DFT results

[DFT-PBEsol] ordered Ta0.5Nb0.5C (P-6m2), (11-20) surface, 7.6-Å-thick slab: surface energy = 2.76 J/m²
[EAM (force field)] CoNiAl2 (Cmcm), (001) surface, 4.1 Å film: surface energy = 2.67 J/m²